Computed values

near-interface V_Ga at Al2O3/In0.5Ga0.5As(110), In0.5Ga0.5As side of interface 1 (upper (110) face, against Al2O3), 1.0 Å deep, coordinated by 3 As + 1 O | HSE06 (remark: one site in one model; one charge is only metastable; includes a wider rearrangement of the stack; not converged with the cell's size; this method missed its lab check; includes rebonding) | vertical trap level above EV of In0.5Ga0.5As, charge state 0 → -1 0.44 eV | energy gained by relaxing the defect in charge state -1 from the geometry of charge state 0 0.51 eV | configuration-coordinate difference ΔQ between the 0 and -1 charge states 6.0 amu^½ Å